Q: What does r2SCAN give for Sc4AuC2As [P-6m2]?
A: The volume per atom is 16.6 Å³ per atom.

Q: What does r²SCAN+U give for Rb3CuMn2Cl9 [C2/m]?
A: The largest magnetic moment from the spin density integrated over an atomic sphere is 4.36 μB.